DFT results

Within r2SCAN, Ti2CuAl3 (space group R-3m) (+0.75% biaxial strain in the (11-20) plane) is found to have a mean density of states in a window of roughly ±0.2 eV centred on EF of 0.453 states/eV per atom, a spin polarisation of the electronic states near the Fermi level of -40.45 %, a highest spin moment of any atom of 0.817 μB, an E_strained − E_unstrained of 1.520 meV per atom and an average in-plane normal stress (+ tensile, − compressive) of 2.143 GPa.